DFT-HSE06 predicts that a neutral lead-site vacancy (site 5 of 7) in Pb7SSe5Te (Cm) (42-atom supercell) has a calculated width of the largest electronic gap close to E_F of 0.879 eV and a calculated highest occupied to lowest unoccupied eigenvalue gap of 0.000 eV.
DFT-HSE06 predicts that ScSbTe3 (Pnma) has a calculated width of the largest electronic gap close to E_F of 1.167 eV and a calculated highest occupied to lowest unoccupied eigenvalue gap of 1.167 eV.
DD-RSH-CAM gives platinum on the lithium site in trirutile lithium hexafluorogermanate (1 out of 8) a calculated width of the largest electronic gap close to E_F of 6.345 eV, a calculated highest occupied to lowest unoccupied eigenvalue gap of 6.345 eV, a total spin magnetic moment of the cell of 1 μB and a highest spin magnetic moment among all atomic sites of 0.801 μB.
DD-PBE0 gives nitrogen on the oxygen site (site 1 of 2) in Li2H4O2BrI (Pmm2) (1 out of 8) (remark: doubtful) a calculated width of the largest electronic gap close to E_F of 3.210 eV.
DFT-r2SCAN predicts that a neutral indium-site vacancy in ZnInNO (Pmc2_1) (32-atom supercell) has a calculated width of the largest electronic gap close to E_F of 0.413 eV and a calculated highest occupied to lowest unoccupied eigenvalue gap of 0.000 eV.
r2SCAN+rVV10 predicts that nickel on the lithium site (site 1 of 3) in Li5ReO6 (C2/m) (1 out of 20) has a calculated width of the largest electronic gap close to E_F of 1.094 eV and a calculated highest occupied to lowest unoccupied eigenvalue gap of 0.115 eV.
WC predicts that a neutral O vacancy (site 3 of 5) in NaBaScSi2O7 (P21/m) (24-atom cell) has a calculated width of the largest electronic gap close to E_F of 2.735 eV and a calculated highest occupied to lowest unoccupied eigenvalue gap of 2.735 eV.
DFT-HSE06 gives a neutral Zr vacancy in Zr2TiGeO8 (C2/m) (36-atom cell) a calculated width of the largest electronic gap close to E_F of 1.907 eV, a calculated highest occupied to lowest unoccupied eigenvalue gap of 1.907 eV, a total spin magnetic moment of the cell of 4 μB and a highest spin magnetic moment among all atomic sites of 0.722 μB.
DFT-r2SCAN gives potassium metatitanate (Cmcm) a calculated width of the largest electronic gap close to E_F of 3.978 eV and a calculated highest occupied to lowest unoccupied eigenvalue gap of 3.978 eV.
DD-RSH-CAM gives a neutral oxygen-site vacancy (6-fold site) in cesium metazirconate (Cmcm) (36-atom supercell) a calculated width of the largest electronic gap close to E_F of 4.222 eV and a calculated highest occupied to lowest unoccupied eigenvalue gap of 2.910 eV.
DFT-HSE06 gives V3GaO8 (P1) (remark: doubtful) a calculated width of the largest electronic gap close to E_F of 0.868 eV.
HSE06+D3(BJ) gives iodine on the tellurium site (next to 3 W) in WMoSe2Te2 (Pmm2) (1 out of 8) a calculated width of the largest electronic gap close to E_F of 0.770 eV and a calculated highest occupied to lowest unoccupied eigenvalue gap of 0.000 eV.